DFT results

[r2SCAN meta-GGA] amorphous InGaZnO4 (cooled at 3 K/ps), Ga atom (bonded to 4 O; 3.99 Å from the defect) at an O vacancy (charge 0; the missing O was bonded to 1 Ga and 2 Zn; nearest metals Zn at 1.5 Å, Ga at 1.7 Å, Zn at 1.9 Å, Zn at 3.2 Å and Zn at 3.5 Å) (remark: not checked against measurements; a learned potential made the glass; with the core hole its sign may differ): initial-state Ga 1s binding-energy shift (relative to its element's mean in the defect-free film) = 0.02 eV, initial-state Ga 1s binding-energy shift (relative to the same atom without the defect) = 0.02 eV